Simulation summary

Crystal & Space group & Functional & Remark & Result \\
\hline
K2PdO6H6 & R-3 & DFT (r2SCAN) & - & nearest neighbours (O–H) 0.98 Å; nearest neighbours (Pd–O) 2.01 Å; nearest neighbours (K–O) 2.75 Å \\
Sn6PtSr2 & Amm2 & DFT (r2SCAN) & - & mean Bader charge (Sr) 1.39 e; mean Bader charge (Pt) -1.39 e; mean Bader charge (Sn) -0.23 e \\
Ag5LiCl8 & I-4 & DFT (r2SCAN) & - & absorption of a small sphere in water (400 to 700 nm) 5.5 μm²/μm³; absorption of a small sphere in water (700 to 1350 nm) 21 μm²/μm³ \\
NbGa5La3O14 & C2 & DFT (r2SCAN) & - & electrons per atom (filled shells, Ga 4p) 0.7; band centre from the valence band top (filled shells, Ga 4p) -6.34 eV; electrons per atom (filled shells, Nb 4d) 2.7; band centre from the valence band top (filled shells, Nb 4d) -4.97 eV; electrons per atom (filled shells, O 2p) 4.9; band centre from the valence band top (filled shells, O 2p) -5.20 eV \\
In3Pt7 & C2/m & DFT (r2SCAN) & - & shear modulus 53.4 GPa; Young's modulus 147 GPa; Poisson ratio 0.38; density 17.2 g/cm³; hydrostatic bulk modulus 203 GPa; universal anisotropy index 0.43 \\
Al3PtCa3Si2 & P-62m & DFT (r2SCAN) & - & volume 20 Å³/atom \\
Sn6Mn6Tb & P6/mmm & DFT (r2SCAN) & 4f moments left out & log moment slope with log volume 0.73; hydrostatic bulk modulus 57.4 GPa \\
Al3Sr2Ge4 & Cmce & DFT (r2SCAN) & - & mean interband ε2 from 800 to 2500 nm 33 \\